Calculations on interstitial O near the interface of HfO2/SiO2 on Si(110) (4.0 Å into the amorphous HfO2 from interface 3, the second interface of SiO2 with HfO2, bonded to 2 Hf + 1 O at charge 0, bonded to 3 Hf at charge -2) with HISS (remark: one site in one model; shallow levels aren't counted; the defect moves or rebonds away from this site; its depth differs with its charge) yield a stable charge state throughout the Si band gap of -2 e.
With TASK, we obtain for interstitial O near the Si(111)/SiO2 interface (z = 5.6 Å into a-SiO2 (z = 0 at interface 2), nearest bonded atoms 2 Si at q = 0 and 2 Si at q = -2) (remark: one site in one model; shallow levels aren't counted; the defect moves or rebonds away from this site; its depth differs with its charge) a stable charge state throughout the Si band gap of -2 e.